## tetragonal ScSbSe in P4/nmm
MACE-MPA-0 (machine-learned potential) results
Hill shear modulus: 33.51 GPa
polycrystalline Young's modulus (Hill): 83.86 GPa
C11: 105.8 GPa
C12: 52.38 GPa
C13: 19.70 GPa
C33: 112.9 GPa

## Hf2SiGeO8 in C222
PBEsol results
Hill shear modulus: 66.21 GPa
polycrystalline Young's modulus (Hill): 178.4 GPa
Poisson's ratio (Voigt–Reuss–Hill average): 0.348
longitudinal wave velocity of the polycrystalline aggregate: 6.416 km s⁻¹
transverse sound velocity v_t of the polycrystalline aggregate: 3.101 km s⁻¹

## K3AgBr3I in Cm
PET-OMat-S (machine-learned potential) results
Hill shear modulus: 5.94 GPa
polycrystalline Young's modulus (Hill): 15.28 GPa
Poisson's ratio (Voigt–Reuss–Hill average): 0.285
longitudinal wave velocity of the polycrystalline aggregate: 2.474 km s⁻¹
transverse sound velocity v_t of the polycrystalline aggregate: 1.357 km s⁻¹
θ_D^el: 133.9 K

## cubic Sr₆SnGeNF in F4̄3m
SevenNet-0+D3(BJ) (machine-learned potential) results
Hill shear modulus: 17.40 GPa
polycrystalline Young's modulus (Hill): 44.48 GPa
C11: 59.45 GPa
C12: 20.38 GPa
C44: 16.11 GPa
Poisson's ratio (Voigt–Reuss–Hill average): 0.278

## Cu2AlBSe4 in I-4
r²SCAN results
Hill shear modulus: 40.30 GPa
polycrystalline Young's modulus (Hill): 104.1 GPa
C11: 117.9 GPa
C12: 61.90 GPa
C13: 67.06 GPa

## HgCdSTe in R3m
PBEsol results
Hill shear modulus: 14.00 GPa
polycrystalline Young's modulus (Hill): 38.26 GPa
C11: 69.98 GPa
C12: 36.46 GPa
C13: 34.14 GPa
C33: 80.91 GPa

## rhombohedral HgIn₄As₄Se in R3m
SevenNet-l3i5+D3(BJ) (machine-learned potential) results
Hill shear modulus: 18.35 GPa
polycrystalline Young's modulus (Hill): 49.29 GPa
C11: 78.65 GPa
C12: 39.44 GPa
C13: 36.87 GPa
C33: 86.85 GPa

## orthorhombic CuAl₃Ga₂O₈ in Imm2
MACE-MPA-0 (machine-learned potential) results
Hill shear modulus: 81.90 GPa
polycrystalline Young's modulus (Hill): 214.7 GPa
ω_max(Γ) of the simulation cell: 710.2 1/cm
CuGa₅O₈–CuAl₅O₈ mixing energy (F4̄3m endmembers as reference): 25.43 meV atom⁻¹
Poisson's ratio (Voigt–Reuss–Hill average): 0.310
longitudinal wave velocity of the polycrystalline aggregate: 7.820 km s⁻¹

## half-Heusler VCoSn
LDA results
Hill shear modulus: 63.99 GPa
polycrystalline Young's modulus (Hill): 171.4 GPa
C11: 302.8 GPa
C12: 116.1 GPa
C44: 49.48 GPa

## tetragonal CdCo₃O₄ in P4̄m2
HSE06 results
remark: not the ground state
Hill shear modulus: 31.24 GPa
polycrystalline Young's modulus (Hill): 86.97 GPa
C11: 200.3 GPa
C12: 83.41 GPa
C13: 124.8 GPa
C33: 145.0 GPa

## orthorhombic Zr₂NiSi₂ in Immm
MACE-MPA-0 (machine-learned potential) results
Hill shear modulus: 102.0 GPa
polycrystalline Young's modulus (Hill): 249.5 GPa
Poisson's ratio (Voigt–Reuss–Hill average): 0.223
longitudinal wave velocity of the polycrystalline aggregate: 6.820 km s⁻¹
transverse sound velocity v_t of the polycrystalline aggregate: 4.072 km s⁻¹
θ_D^el: 532.0 K

## CsRbNa2S2 in P4mm
PET-MAD-S 1.6 (machine-learned potential) results
Hill shear modulus: 12.28 GPa
polycrystalline Young's modulus (Hill): 31.32 GPa
C11: 46.03 GPa
C12: 6.55 GPa
C13: 18.12 GPa
C33: 31.86 GPa

## rhombohedral SrGeF₆ in R3̄
PBEsol results
Hill shear modulus: 10.87 GPa
polycrystalline Young's modulus (Hill): 19.48 GPa
C11: 18.48 GPa
C12: -10.80 GPa
C13: 4.89 GPa

## orthorhombic IrBiS in Pca2₁
PET-OMAD-S (machine-learned potential) results
Hill shear modulus: 80.37 GPa
polycrystalline Young's modulus (Hill): 202.6 GPa
Poisson's ratio (Voigt–Reuss–Hill average): 0.260
longitudinal wave velocity of the polycrystalline aggregate: 4.466 km s⁻¹
transverse sound velocity v_t of the polycrystalline aggregate: 2.542 km s⁻¹
θ_D^el: 313.7 K

## cubic Rb₂HfBr₆ in Fm3̄m
PET-MAD-S 1.6 (machine-learned potential) results
Hill shear modulus: 6.93 GPa
polycrystalline Young's modulus (Hill): 17.72 GPa
C11: 19.17 GPa
C12: 10.32 GPa
C44: 9.37 GPa
Poisson's ratio (Voigt–Reuss–Hill average): 0.277

## rhombohedral InSiTe₃ in R3̄
LDA results
Hill shear modulus: 15.92 GPa
polycrystalline Young's modulus (Hill): 40.41 GPa
C11: 81.91 GPa
C12: 26.91 GPa
C13: 12.55 GPa
C33: 30.61 GPa

## triclinic AgAlSiTe₃Se in P1
PET-OMAD-S (machine-learned potential) results
Hill shear modulus: 18.74 GPa
polycrystalline Young's modulus (Hill): 47.15 GPa
ω_max(Γ) of the simulation cell: 379.6 1/cm
AgAlSiTe₄–AgAlSiSe₄ mixing energy (I4̄ endmembers as reference): 7.015 meV atom⁻¹
Poisson's ratio (Voigt–Reuss–Hill average): 0.258
longitudinal wave velocity of the polycrystalline aggregate: 3.306 km s⁻¹

## NbV4W in F-43m
MACE-MPA-0 (machine-learned potential) results
Hill shear modulus: 95.80 GPa
polycrystalline Young's modulus (Hill): 250.2 GPa
C11: 325.7 GPa
C12: 158.9 GPa
C44: 105.1 GPa
Poisson's ratio (Voigt–Reuss–Hill average): 0.306

## tetragonal Ag₂CdZrTe₄ in I4̄2m
PET-OMat-S (machine-learned potential) results
Hill shear modulus: 6.52 GPa
polycrystalline Young's modulus (Hill): 18.49 GPa
C11: 41.95 GPa
C12: 37.05 GPa
C13: 34.14 GPa
C33: 45.52 GPa

## rhombohedral MgS₂O₆ in R3
rVV10 results
Hill shear modulus: 12.56 GPa
polycrystalline Young's modulus (Hill): 30.94 GPa
C11: 71.94 GPa
C12: 11.24 GPa
C13: -1.96 GPa

## NaBeSb in P-6m2
PET-OMAD-S (machine-learned potential) results
Hill shear modulus: 22.41 GPa
polycrystalline Young's modulus (Hill): 55.25 GPa
C11: 122.9 GPa
C12: 29.24 GPa
C13: 4.46 GPa
C33: 40.85 GPa

## SrSi2-type BaSi₂
PBEsol results
Hill shear modulus: 35.22 GPa
polycrystalline Young's modulus (Hill): 88.00 GPa
C11: 90.00 GPa
C12: 42.80 GPa
C44: 46.05 GPa
Poisson's ratio (Voigt–Reuss–Hill average): 0.249

## monoclinic Cd₂Hg₂ZnSe₅ in Cm
Stillinger-Weber (force field) results
Hill shear modulus: 25.24 GPa
polycrystalline Young's modulus (Hill): 65.71 GPa
Poisson's ratio (Voigt–Reuss–Hill average): 0.302
longitudinal wave velocity of the polycrystalline aggregate: 3.634 km s⁻¹
transverse sound velocity v_t of the polycrystalline aggregate: 1.937 km s⁻¹
θ_D^el: 215.2 K

## orthorhombic W₂SiC in Imm2
PET-MAD-S 1.6 (machine-learned potential) results
Hill shear modulus: 157.7 GPa
polycrystalline Young's modulus (Hill): 396.1 GPa
Poisson's ratio (Voigt–Reuss–Hill average): 0.256
longitudinal wave velocity of the polycrystalline aggregate: 6.020 km s⁻¹
transverse sound velocity v_t of the polycrystalline aggregate: 3.447 km s⁻¹
θ_D^el: 487.9 K